Computed values

Task: estimate the PBE result for Cd₃Zn₅S₅Se₃ (space group Cm, monoclinic).
Answer: cell parameter a 27.47 Å, b-axis length 4.022 Å, c 7.042 Å, ρ_calc 4.678 g/cc, average nearest-neighbor distance ⟨dNN⟩ 2.428 Å and conventional unit cell angle β 104.4 deg

Q: What does PBE give for HfSnO₄ (space group Cmmm, orthorhombic) (ε_biax = -0.8% in the (100) plane)?
A: The cell parameter a is 6.870 Å, the b-axis length is 6.842 Å, the c is 3.197 Å, the ρ_calc is 7.983 g/cc, the average nearest-neighbor distance ⟨dNN⟩ is 2.082 Å and the distance from tin to the closest atom in its first coordination shell is 2.083 Å.

Task: estimate the LAK result for WCrS₂Se₂ (space group P3m1, trigonal) ([112̄0], [0001] shear strain component = +3.38%) (remark: doubtful: the gap is so narrow that the bands may be crossed or inverted).
Answer: calculated band-gap energy 0.11 eV

Task: estimate the r2SCAN result for Cr₂GeO₅ (space group Cmc2₁, orthorhombic).
Answer: total magnetic moment per atom 0.75 Bohr magnetons per atom

Task: estimate the PBE result for orthorhombic tridymite (SiO2) (space group C2221) (+0.8% uniaxial strain along [100]).
Answer: energy relative to the unstrained structure 0.189 meV/atom and uniaxial normal stress (compression negative) 0.492 GPa

Task: estimate the r2SCAN+D3(BJ) result for AuGaSSe (space group Cm) (-0.5% biaxial strain in the (001) plane).
Answer: volume 22.3 Å³/atom

Q: What does PBEsol give for TiBiAl₂O₆ (space group R3, rhombohedral) ([112̄0], [11̄00] shear strain component = +1.5%)?
A: The highest spin magnetic moment among all atomic sites is 0.810 Bohr magnetons, the energy relative to the unstrained structure is -0.440 meV/atom and the shear stress σs is 0.875 GPa.

Q: What does LDA give for SnWO₅ (space group Cc, monoclinic)?
A: The calculated direct band gap is 1.652 eV.